First-principles data

Crystal  Symmetry  System  Theory  Remark  Formation energy [eV]
tetragonal GaAl₂N₃  No. 119  neutral gallium-on-nitrogen antisite (Ga_N) (next to 2 Al and 2 Ga), 54-atom host supercell, chemical potentials taken from the elemental phases  r2SCAN meta-GGA  -  9.42
Sr3Zn2Al7  C2/m  neutral Al vacancy (7-fold site), 36-atom cell, from the pure elements  optB88-vdW  doubtful: it includes the strain energy of another functional's geometry  1.16
In5P4Sb  Cm  neutral Sb interstitial, 30-atom cell, from the pure elements  HSE06 hybrid DFT  doubtful: it includes the strain energy of another functional's geometry  3.65
tetragonal MgCdZn₂O₄  No. 111  neutral zinc vacancy (V_Zn), 32-atom host supercell, chemical potentials taken from the elemental phases  r²SCAN+D3(BJ)  -  6.34
monoclinic Ta₄WTe₁₀  No. 8  neutral tellurium vacancy (V_Te) (site 10 of 10), 45-atom host supercell, chemical potentials taken from the elemental phases  HSE06 hybrid DFT  doubtful: it includes the strain energy of another functional's geometry  2.51
trigonal Ta₃Nb₂Mo₂P₇  No. 156  neutral molybdenum vacancy (V_Mo) (site 1 of 2), 42-atom host supercell, chemical potentials taken from the elemental phases  r2SCAN meta-GGA  -  3.21
Y4Rh3Bi8  P-4m2  neutral Y-on-Rh antisite (site 2 of 3), 30-atom cell, from the pure elements  optB88-vdW  doubtful: it includes the strain energy of another functional's geometry  0.58
tetragonal Cs₂SeF₂Cl₄  No. 139  neutral interstitial chlorine (Clᵢ), 36-atom host supercell, chemical potentials taken from the elemental phases  MACE-MPA-0 (machine-learned potential)  -  0.58
trigonal Ag₃Cu₂Al  No. 156  neutral copper vacancy (V_Cu) (site 1 of 2), 24-atom host supercell, chemical potentials taken from the elemental phases  GAM  doubtful: it includes the strain energy of another functional's geometry  1.18
Ra2FeTaO6  Fm-3m  neutral Ra vacancy, 40-atom cell, from the pure elements  DFT (PBEsol)  not the ground state; doubtful: the cell isn't fully relaxed  7.48
monoclinic K₂ZnBr₄ (dipotassium tetrabromozincate)  No. 11  neutral potassium vacancy (V_K) (site 2 of 2), 28-atom host supercell, chemical potentials taken from the elemental phases  TM  doubtful: it includes the strain energy of another functional's geometry  4.76
Y2Sc5InN8  R3m  neutral Sc vacancy (site 2 of 5), 48-atom cell, from the pure elements  r²SCAN+rVV10  doubtful: it includes the strain energy of another functional's geometry  10.40